Simulation summary

Task: estimate the HSE06 result for a complex of a Ca substitutional on Ga and a vacant O site in monoclinic Ga₂O₃ (charge +2, spin 1/2, on the Ga site with 4 O at a mean 1.84 Å and the O site with 3 Ga at a mean 1.91 Å, about C1 symmetry).
Answer: total calcium spin population 0.00 electrons, total gallium spin population -0.02 electrons and total oxygen spin population 1.02 electrons

Task: estimate the r2SCAN on HSE06 geometries result for Ca on Hf's site next to N on O's site in monoclinic HfO2 [P21/c] (charge +1, spin 1, on the O site with 3 Hf at a mean 2.08 Å, about C1 symmetry).
Answer: total calcium spin population 0.02 electrons, total hafnium spin population 0.04 electrons, total nitrogen spin population 1.30 electrons and total oxygen spin population 0.64 electrons